{"formula": "monoclinic MnSnVO6", "sg": "P2_1/c", "xc": "r2SCAN+U+rVV10", "cell volume per atom [A^3/atom]": 11.7}
{"formula": "MgBe8P6", "sg": "R-3m", "xc": "r²SCAN", "total magnetic moment per atom [Bohr magnetons per atom]": 0.00}
{"formula": "triclinic Cu3VO6", "sg": "P-1", "xc": "HSE06", "remark": "the magnetic order is undecided", "maximum on-site magnetic moment [μ_B]": 0.73, "magnetization [T]": 0.00}
{"formula": "TiPt3Sb5", "sg": "P21", "xc": "r2SCAN+rVV10", "cell volume per atom [A^3/atom]": 21.8}